GaEt3 adsorbed on Ge(100)-(2×1), with one Cl on each dimer atom, non-dissociative adsorption, θ = 0.78 nm⁻² by r2SCAN+rVV10 (remark: at best metastable, as a reacted form is lower in r2SCAN+rVV10) → shortest Ga-Cl bond length between adsorbate and surface 2.93 Å, largest change in d(Ga–C) from the free to the adsorbed molecule 0.012 Å